Task: estimate the G0W0@r2SCAN result for Th$_{5}$Ge$_{4}$Te (Immm).
Answer: hot-electron lifetime at 2 eV (G0W0) 9.5 fs, inelastic mean free path of electrons at 2 eV from one-shot GW 0.9 nm, inelastic mean free path of electrons at 5 eV from one-shot GW 0.3 nm, hot-hole lifetime at 2 eV (G0W0) 5.8 fs and inelastic scattering length of holes at 2 eV in the G0W0 approximation 1.51 nm

Q: What does G0W0@r2SCAN give for Ti$_{4}$CN (P2$_{1}$/c)?
A: The hot-electron lifetime at 2 eV (G0W0) is 5.2 fs, the inelastic mean free path of electrons at 2 eV from one-shot GW is 0.9 nm, the inelastic mean free path of electrons at 5 eV from one-shot GW is 0.2 nm, the hot-hole lifetime at 2 eV (G0W0) is 3.0 fs and the inelastic scattering length of holes at 2 eV in the G0W0 approximation is 1.0 nm.

Task: estimate the G0W0@r2SCAN result for Pt3Cd2 (P4/m).
Answer: hot-electron lifetime at 2 eV (G0W0) 9.7 fs, inelastic mean free path of electrons at 2 eV from one-shot GW 9.4 nm, inelastic mean free path of electrons at 5 eV from one-shot GW 3.65 nm, hot-hole lifetime at 2 eV (G0W0) 4.0 fs and inelastic scattering length of holes at 2 eV in the G0W0 approximation 0.9 nm

Q: What does G0W0@r2SCAN give for MoZn$_{3}$ (Pm$\bar{3}$m)?
A: The hot-electron lifetime at 2 eV (G0W0) is 6.2 fs, the inelastic mean free path of electrons at 2 eV from one-shot GW is 4.2 nm, the inelastic mean free path of electrons at 5 eV from one-shot GW is 1.9 nm, the hot-hole lifetime at 2 eV (G0W0) is 8.6 fs and the inelastic scattering length of holes at 2 eV in the G0W0 approximation is 2.7 nm.

Q: What does G0W0@r2SCAN give for Hf$_{3}$Sn (I4/mmm)?
A: The hot-electron lifetime at 2 eV (G0W0) is 4.3 fs, the inelastic mean free path of electrons at 2 eV from one-shot GW is 1.7 nm, the inelastic mean free path of electrons at 5 eV from one-shot GW is 0.5 nm, the hot-hole lifetime at 2 eV (G0W0) is 3.4 fs and the inelastic scattering length of holes at 2 eV in the G0W0 approximation is 0.9 nm.

Task: estimate the G0W0@r2SCAN result for TiWNi$_{6}$ (Pmm2) (start: r²SCAN).
Answer: hot-electron lifetime at 2 eV (G0W0) 7.1 fs, inelastic mean free path of electrons at 2 eV from one-shot GW 1.1 nm, hot-hole lifetime at 2 eV (G0W0) 3.3 fs, inelastic scattering length of holes at 2 eV in the G0W0 approximation 0.4 nm and inelastic mean free path of electrons at 5 eV from one-shot GW 1.0 nm

Task: estimate the G0W0@r2SCAN result for LiCo$_{2}$S$_{4}$ (Fd$\bar{3}$m).
Answer: hot-electron lifetime at 2 eV (G0W0) 3.7 fs, inelastic mean free path of electrons at 2 eV from one-shot GW 0.9 nm, inelastic mean free path of electrons at 5 eV from one-shot GW 3.09 nm, hot-hole lifetime at 2 eV (G0W0) 1.5 fs and inelastic scattering length of holes at 2 eV in the G0W0 approximation 0.4 nm

Q: What does G0W0@r2SCAN give for YRh$_{2}$B$_{2}$C (I4/mmm)?
A: The hot-electron lifetime at 2 eV (G0W0) is 11.2 fs, the inelastic mean free path of electrons at 2 eV from one-shot GW is 5.6 nm, the inelastic mean free path of electrons at 5 eV from one-shot GW is 1.3 nm, the hot-hole lifetime at 2 eV (G0W0) is 3.9 fs and the inelastic scattering length of holes at 2 eV in the G0W0 approximation is 1.41 nm.

Q: What does G0W0@r2SCAN give for SrAl$_{2}$Ge$_{2}$ (P$\bar{3}$m1)?
A: The hot-electron lifetime at 2 eV (G0W0) is 15.9 fs, the inelastic mean free path of electrons at 2 eV from one-shot GW is 10.4 nm, the inelastic mean free path of electrons at 5 eV from one-shot GW is 2.9 nm, the hot-hole lifetime at 2 eV (G0W0) is 10.3 fs and the inelastic scattering length of holes at 2 eV in the G0W0 approximation is 5.5 nm.

Q: What does G0W0@r2SCAN give for Ti$_{2}$Sn$_{3}$ (P4/m) (start: r²SCAN)?
A: The hot-electron lifetime at 2 eV (G0W0) is 2.47 fs, the inelastic mean free path of electrons at 2 eV from one-shot GW is 0.6 nm, the hot-hole lifetime at 2 eV (G0W0) is 4.9 fs, the inelastic scattering length of holes at 2 eV in the G0W0 approximation is 2.5 nm and the inelastic mean free path of electrons at 5 eV from one-shot GW is 0.5 nm.

Q: What does G0W0@r2SCAN give for TiS (P63/mmc) (start: r²SCAN)?
A: The hot-electron lifetime at 2 eV (G0W0) is 3.6 fs, the inelastic mean free path of electrons at 2 eV from one-shot GW is 1.2 nm, the hot-hole lifetime at 2 eV (G0W0) is 3.5 fs, the inelastic scattering length of holes at 2 eV in the G0W0 approximation is 1.4 nm and the inelastic mean free path of electrons at 5 eV from one-shot GW is 0.6 nm.

Task: estimate the G0W0@r2SCAN result for Ni2ZnAl (Fm-3m).
Answer: hot-electron lifetime at 2 eV (G0W0) 6.0 fs, inelastic mean free path of electrons at 2 eV from one-shot GW 7.7 nm, inelastic mean free path of electrons at 5 eV from one-shot GW 3.3 nm, hot-hole lifetime at 2 eV (G0W0) 3.2 fs and inelastic scattering length of holes at 2 eV in the G0W0 approximation 0.4 nm

Task: estimate the G0W0@r2SCAN result for MoGe$_{2}$ (Pnma).
Answer: hot-electron lifetime at 2 eV (G0W0) 14.3 fs, inelastic mean free path of electrons at 2 eV from one-shot GW 4.3 nm, inelastic mean free path of electrons at 5 eV from one-shot GW 1.1 nm, hot-hole lifetime at 2 eV (G0W0) 13.2 fs and inelastic scattering length of holes at 2 eV in the G0W0 approximation 3.1 nm

Q: What does G0W0@r2SCAN give for WSi (P213)?
A: The hot-electron lifetime at 2 eV (G0W0) is 4.4 fs, the inelastic mean free path of electrons at 2 eV from one-shot GW is 1.1 nm, the inelastic mean free path of electrons at 5 eV from one-shot GW is 0.7 nm, the hot-hole lifetime at 2 eV (G0W0) is 7.2 fs and the inelastic scattering length of holes at 2 eV in the G0W0 approximation is 2.2 nm.

Task: estimate the G0W0@r2SCAN result for Ni$_{4}$Al$_{3}$Ge (R3).
Answer: hot-electron lifetime at 2 eV (G0W0) 8.8 fs, inelastic mean free path of electrons at 2 eV from one-shot GW 4.9 nm, inelastic mean free path of electrons at 5 eV from one-shot GW 2.4 nm, hot-hole lifetime at 2 eV (G0W0) 10.4 fs and inelastic scattering length of holes at 2 eV in the G0W0 approximation 0.9 nm

Task: estimate the G0W0@r2SCAN result for BaLaPb$_{6}$ (P4/mmm).
Answer: hot-electron lifetime at 2 eV (G0W0) 9.0 fs, inelastic mean free path of electrons at 2 eV from one-shot GW 1.5 nm, inelastic mean free path of electrons at 5 eV from one-shot GW 0.8 nm, hot-hole lifetime at 2 eV (G0W0) 5.6 fs and inelastic scattering length of holes at 2 eV in the G0W0 approximation 3.05 nm

Task: estimate the G0W0@r2SCAN result for Zr$_{4}$In$_{2}$N (I4$_{1}$/amd).
Answer: hot-electron lifetime at 2 eV (G0W0) 5.0 fs, inelastic mean free path of electrons at 2 eV from one-shot GW 1.3 nm, inelastic mean free path of electrons at 5 eV from one-shot GW 0.3 nm, hot-hole lifetime at 2 eV (G0W0) 5.0 fs and inelastic scattering length of holes at 2 eV in the G0W0 approximation 1.0 nm

Task: estimate the G0W0@r2SCAN result for SrPdP (P6$_{3}$/mmc).
Answer: hot-electron lifetime at 2 eV (G0W0) 13.6 fs, inelastic mean free path of electrons at 2 eV from one-shot GW 5.9 nm, inelastic mean free path of electrons at 5 eV from one-shot GW 1.6 nm, hot-hole lifetime at 2 eV (G0W0) 4.7 fs and inelastic scattering length of holes at 2 eV in the G0W0 approximation 2.2 nm

Task: estimate the G0W0@r2SCAN result for ordered Hf$_{0.25}$Zr$_{0.75}$C (Pm$\bar{3}$m).
Answer: hot-electron lifetime at 2 eV (G0W0) 17.9 fs, inelastic mean free path of electrons at 2 eV from one-shot GW 17.0 nm, inelastic mean free path of electrons at 5 eV from one-shot GW 2.3 nm, hot-hole lifetime at 2 eV (G0W0) 14.2 fs and inelastic scattering length of holes at 2 eV in the G0W0 approximation 6.8 nm

Task: estimate the G0W0@r2SCAN result for BaCd (Pm-3m).
Answer: hot-electron lifetime at 2 eV (G0W0) 3.91 fs, inelastic mean free path of electrons at 2 eV from one-shot GW 1.8 nm, inelastic mean free path of electrons at 5 eV from one-shot GW 0.8 nm, hot-hole lifetime at 2 eV (G0W0) 1.4 fs and inelastic scattering length of holes at 2 eV in the G0W0 approximation 0.8 nm

Q: What does G0W0@r2SCAN give for CaCu$_{4}$In (F$\bar{4}$3m)?
A: The hot-electron lifetime at 2 eV (G0W0) is 19.0 fs, the inelastic mean free path of electrons at 2 eV from one-shot GW is 8.9 nm, the inelastic mean free path of electrons at 5 eV from one-shot GW is 1.93 nm, the hot-hole lifetime at 2 eV (G0W0) is 10.7 fs and the inelastic scattering length of holes at 2 eV in the G0W0 approximation is 1.3 nm.

Q: What does G0W0@r2SCAN give for ScHfSn (P4/nmm)?
A: The hot-electron lifetime at 2 eV (G0W0) is 4.6 fs, the inelastic mean free path of electrons at 2 eV from one-shot GW is 1.0 nm, the inelastic mean free path of electrons at 5 eV from one-shot GW is 0.4 nm, the hot-hole lifetime at 2 eV (G0W0) is 4.8 fs and the inelastic scattering length of holes at 2 eV in the G0W0 approximation is 1.3 nm.

Task: estimate the G0W0@r2SCAN result for Sc$_{2}$ZnN (Cmcm).
Answer: hot-electron lifetime at 2 eV (G0W0) 3.7 fs, inelastic mean free path of electrons at 2 eV from one-shot GW 1.0 nm, inelastic mean free path of electrons at 5 eV from one-shot GW 0.2 nm, hot-hole lifetime at 2 eV (G0W0) 2.4 fs and inelastic scattering length of holes at 2 eV in the G0W0 approximation 1.2 nm

Q: What does G0W0@r2SCAN give for Pd$_{3}$Au$_{2}$H (Imm2)?
A: The hot-electron lifetime at 2 eV (G0W0) is 11.5 fs, the inelastic mean free path of electrons at 2 eV from one-shot GW is 12.0 nm, the inelastic mean free path of electrons at 5 eV from one-shot GW is 2.2 nm, the hot-hole lifetime at 2 eV (G0W0) is 2.3 fs and the inelastic scattering length of holes at 2 eV in the G0W0 approximation is 0.5 nm.

Q: What does G0W0@r2SCAN give for Ba$_{4}$Zn$_{3}$Ga (Pmm2)?
A: The hot-electron lifetime at 2 eV (G0W0) is 3.0 fs, the inelastic mean free path of electrons at 2 eV from one-shot GW is 1.0 nm, the inelastic mean free path of electrons at 5 eV from one-shot GW is 0.41 nm, the hot-hole lifetime at 2 eV (G0W0) is 1.7 fs and the inelastic scattering length of holes at 2 eV in the G0W0 approximation is 0.5 nm.

Task: estimate the G0W0@r2SCAN result for CuRh2Se4 (Fd-3m).
Answer: hot-electron lifetime at 2 eV (G0W0) 4.8 fs, inelastic mean free path of electrons at 2 eV from one-shot GW 1.9 nm, inelastic mean free path of electrons at 5 eV from one-shot GW 2.7 nm, hot-hole lifetime at 2 eV (G0W0) 3.1 fs and inelastic scattering length of holes at 2 eV in the G0W0 approximation 0.42 nm

Q: What does G0W0@r2SCAN give for luberoite (Pt$_{5}$Se$_{4}$)?
A: The hot-electron lifetime at 2 eV (G0W0) is 6.3 fs, the inelastic mean free path of electrons at 2 eV from one-shot GW is 1.9 nm, the inelastic mean free path of electrons at 5 eV from one-shot GW is 0.8 nm, the hot-hole lifetime at 2 eV (G0W0) is 8.2 fs and the inelastic scattering length of holes at 2 eV in the G0W0 approximation is 1.4 nm.

Task: estimate the G0W0@r2SCAN result for α-MoSi2 (I4/mmm).
Answer: hot-electron lifetime at 2 eV (G0W0) 21.7 fs, inelastic mean free path of electrons at 2 eV from one-shot GW 12.6 nm, inelastic mean free path of electrons at 5 eV from one-shot GW 3.3 nm, hot-hole lifetime at 2 eV (G0W0) 20.8 fs and inelastic scattering length of holes at 2 eV in the G0W0 approximation 8.13 nm

Q: What does G0W0@r2SCAN give for Zr$_{5}$Si$_{2}$Bi (I4/mcm)?
A: The hot-electron lifetime at 2 eV (G0W0) is 6.6 fs, the inelastic mean free path of electrons at 2 eV from one-shot GW is 2.4 nm, the inelastic mean free path of electrons at 5 eV from one-shot GW is 0.4 nm, the hot-hole lifetime at 2 eV (G0W0) is 5.6 fs and the inelastic scattering length of holes at 2 eV in the G0W0 approximation is 1.0 nm.

Task: estimate the G0W0@r2SCAN result for Sc3TlN (Pm-3m, cubic).
Answer: hot-electron lifetime at 2 eV (G0W0) 2.86 fs, inelastic mean free path of electrons at 2 eV from one-shot GW 0.8 nm, inelastic mean free path of electrons at 5 eV from one-shot GW 0.4 nm, hot-hole lifetime at 2 eV (G0W0) 6.8 fs and inelastic scattering length of holes at 2 eV in the G0W0 approximation 2.3 nm

Q: What does G0W0@r2SCAN give for Sr2Ga3Al (P-6m2)?
A: The hot-electron lifetime at 2 eV (G0W0) is 4.6 fs, the inelastic mean free path of electrons at 2 eV from one-shot GW is 2.9 nm, the inelastic mean free path of electrons at 5 eV from one-shot GW is 1.13 nm, the hot-hole lifetime at 2 eV (G0W0) is 2.0 fs and the inelastic scattering length of holes at 2 eV in the G0W0 approximation is 1.4 nm.

Q: What does G0W0@r2SCAN give for PtCuGa$_{4}$ (P4/mmm)?
A: The hot-electron lifetime at 2 eV (G0W0) is 13.9 fs, the inelastic mean free path of electrons at 2 eV from one-shot GW is 14.2 nm, the inelastic mean free path of electrons at 5 eV from one-shot GW is 3.3 nm, the hot-hole lifetime at 2 eV (G0W0) is 9.6 fs and the inelastic scattering length of holes at 2 eV in the G0W0 approximation is 8.3 nm.